{"formula": "gaseous Rh(hfac)(C2H4)2", "case": "name: bis(ethylene)(hexafluoroacetylacetonato)rhodium", "xc": "binary-encounter-Bethe (BEB) theory on Hartree-Fock orbitals with an ωB97M-V threshold", "remark": "not checked against measurements; Hartree-Fock's electronic state may differ from DFT's", "electron-impact ionization rate coefficient (Maxwellian electrons, kT = 2 eV) [m³/s]": 5.9e-16, "electron-impact ionization rate coefficient (Maxwellian electrons, kT = 3 eV) [m³/s]": 4.4e-15, "electron-impact ionization rate coefficient (Maxwellian electrons, kT = 5 eV) [m³/s]": 2.9e-14, "electron-impact ionization rate coefficient (Maxwellian electrons, kT = 10 eV) [m³/s]": 1.6e-13}
{"formula": "gaseous RuF(NH2)", "case": "name: amidofluororuthenium", "xc": "binary-encounter-Bethe (BEB) theory on Hartree-Fock orbitals with an ωB97M-V threshold", "remark": "not checked against measurements; its ionization threshold is unsure; Hartree-Fock's electronic state may differ from DFT's", "electron-impact ionization rate coefficient (Maxwellian electrons, kT = 2 eV) [m³/s]": 2e-16, "electron-impact ionization rate coefficient (Maxwellian electrons, kT = 3 eV) [m³/s]": 1.5e-15, "electron-impact ionization rate coefficient (Maxwellian electrons, kT = 5 eV) [m³/s]": 9.7e-15, "electron-impact ionization rate coefficient (Maxwellian electrons, kT = 10 eV) [m³/s]": 5.2e-14}
{"formula": "gaseous RhS", "case": "name: rhodium monosulfide", "xc": "binary-encounter-Bethe (BEB) theory on Hartree-Fock orbitals with an ωB97M-V threshold", "remark": "not checked against measurements; Hartree-Fock's electronic state may differ from DFT's", "electron-impact ionization rate coefficient (Maxwellian electrons, kT = 2 eV) [m³/s]": 5.9e-16, "electron-impact ionization rate coefficient (Maxwellian electrons, kT = 3 eV) [m³/s]": 3.7e-15, "electron-impact ionization rate coefficient (Maxwellian electrons, kT = 5 eV) [m³/s]": 1.9e-14, "electron-impact ionization rate coefficient (Maxwellian electrons, kT = 10 eV) [m³/s]": 8e-14}
{"formula": "gaseous Sb(OMe)", "case": "name: methoxoantimony", "xc": "binary-encounter-Bethe (BEB) theory on Hartree-Fock orbitals with an ωB97M-V threshold", "remark": "not checked against measurements", "electron-impact ionization rate coefficient (Maxwellian electrons, kT = 2 eV) [m³/s]": 6.1e-16, "electron-impact ionization rate coefficient (Maxwellian electrons, kT = 3 eV) [m³/s]": 3.5e-15, "electron-impact ionization rate coefficient (Maxwellian electrons, kT = 5 eV) [m³/s]": 1.7e-14, "electron-impact ionization rate coefficient (Maxwellian electrons, kT = 10 eV) [m³/s]": 7.3e-14}